Compound  Symmetry  Functional  Remark  Result
kesterite Cu$_{2}$BeSnSe$_{4}$  -  r²SCAN + SOC  The undoped crystal's own electrons and holes change the coefficient by 10 μV/K or more up to 10¹⁸ per cm³ at 600 K and up to 10¹⁹ at 900 K, and the second set's often at heavier doping and lower temperature too. Those values, of which some even have their sign reversed, hang on the gap, and on giving electrons and holes the same relaxation time. r2SCAN usually makes a gap too narrow. HSE06 gives these bands a gap of 1.12 eV  intrinsic electrical conductivity divided by the relaxation time at 300 K 0.00027 ×10¹⁸ per Ω m s; intrinsic electrical conductivity divided by the relaxation time at 600 K 0.064 ×10¹⁸ per Ω m s; intrinsic electrical conductivity divided by the relaxation time at 900 K 0.55 ×10¹⁸ per Ω m s
Ba$_{6}$BiP$_{3}$  P2$_{1}$/m, No. 11  HSE06 + SOC  -  undoped electrical conductivity over relaxation time along the best-conducting direction at 600 K 0.0062 ×10¹⁸ per Ω m s; undoped electrical conductivity over relaxation time along the best-conducting direction at 900 K 0.14 ×10¹⁸ per Ω m s; undoped σ/τ along the second-best conducting axis at 600 K 0.0014 ×10¹⁸ per Ω m s; undoped σ/τ along the second-best conducting axis at 900 K 0.025 ×10¹⁸ per Ω m s; undoped electrical conductivity over relaxation time along the third principal axis at 600 K 0.0010 ×10¹⁸ per Ω m s; undoped electrical conductivity over relaxation time along the third principal axis at 900 K 0.018 ×10¹⁸ per Ω m s